DFT results

orthorhombic ordered Hg0.2Zn0.8Te (Cmc2_1) by r2SCAN+rVV10 → D_calc 6.23 g/cc, cohesive energy of the solid 2.45 eV atom⁻¹
CdSb2 (P41212) by r2SCAN+rVV10 → D_calc 5.58 g/cc, signed distance to the hull of all other phases (positive above) 37 meV/atom, cohesive energy of the solid 2.32 eV atom⁻¹